the reaction Ru(CH2CHCHCH)* → Ru* + CH2CHCHCH* on Ru(10-11) was studied in RPBE//rev-vdW-DF2 (remark: this method puts whole depositions too far uphill), where its reaction energy E_rxn, non-interacting separate adsorbates equals 0.06 eV.